Simulation summary

formula & space group & case & theory & result \\
\hline
Ag2NiGaF7 & Imma & (001) surface, ending in F over 2 F, from the bulk band edges & r²SCAN+U & electron affinity (EA) 4.75 eV \\
AgAuP3 & C2/m & (001) surface, ending in half a plane of Ag over P & r²SCAN & work function φ 4.95 eV \\